Calculated properties

- ordered RbCl0.8I0.2 (C2/m, no. 12): DFT-PBEsol shear modulus (Hill average) 7.59 GPa, Young's modulus (Hill average) 19.49 GPa, Poisson's ratio (Hill average) 0.284, longitudinal speed of sound in a polycrystal 2.849 km/s, transverse speed of sound in a polycrystal 1.565 km/s
- ordered Mg0.5Cd0.25Hg0.25Se (I-4, no. 82): DFT-r2SCAN bulk modulus 50 GPa
- Ag2BRh4Sc2 (I4/mmm, no. 139): MACE-MPA-0 (machine-learned potential) elastic constant C44 36.67 GPa, Poisson's ratio (Hill average) 0.359, longitudinal speed of sound in a polycrystal 4.844 km/s, transverse speed of sound in a polycrystal 2.271 km/s, elastic Debye temperature 306.8 K
- Mo3NbS3Se5 (Cm, no. 8): r2SCAN+D3(BJ) density of states within about 0.4 eV of the Fermi level 0.314 states/eV per atom
- Hf2PtSe3Te3 (Cm, no. 8): HSE06+D3 calculated band gap 0.73 eV
- CuP2 (copper diphosphide) (P2_1/c, no. 14): DFT-r2SCAN shortest distance between two atoms 2.191 Å
- BaSnF6 (barium hexafluorostannate) (Fm-3m, no. 225): DFT-PBEsol calculated smallest direct gap 5.794 eV
- Ca4NSb2, slab model of the (100) surface, approximately 10 Å thick, indexed in the ordered unit cell, with Zn on the outermost Ca sites: DFT-PBEsol work function 3.13 eV
- Ba3Mo2O9 (R-3c, no. 167): DFT-PBEsol formation energy -2.64 eV per atom
- Ga2OSc6 (Fm-3m, no. 225): SevenNet-0 (machine-learned potential) volume 18.4 Å³ per atom
- CaZn11 (I4_1/amd, no. 141): DFT-PBEsol formation energy -0.18 eV per atom
- CCrGaNb (P6_3mc, no. 186): rev-vdW-DF2 density of states within about 0.4 eV of the Fermi level 0.692 states/eV per atom
- Al2CuTi3 (P2/m, no. 10), neutral missing aluminum atom (site 1 of 3), 24 atoms per supercell, pure elements as reference: DFT-PBEsol formation energy 2.88 eV
- CdPb3S2Se2 (R-3m, no. 166), (11-20)-oriented surface, t_film = 4.2 Å: DFT-HSE06 mean distance to the nearest neighbour 2.685 Å, distance between the film's outermost nuclei 2.089 Å, shortest distance between two atoms 2.596 Å
- Fe2Ir (C2/m, no. 12), (110)-oriented surface, t_film = 10.5 Å: DFT-PBEsol net magnetic moment 1.66 μB per atom
- TiMo2Si2C5 (P3m1), neutral C vacancy (site 1 of 5), 40-atom cell: DFT-r2SCAN mean outward shift of the defect site's first shell of neighbours -0.123 Å, largest shift of a host atom 0.163 Å